DFT results

1. N vacancy near the interface of SiO2 on Si3N4 (model 2), 2.2 Å into the amorphous Si3N4 from interface 2, at a site bonded to 3 Si: TASK (remark: one site in one model; a metastable level in HSE06; the defect moves or rebonds away from this site; the same calculation in HSE06 missed its lab check) thermodynamic transition level ε(-2/-3) relative to the valence band maximum of amorphous Si3N4 3.25 eV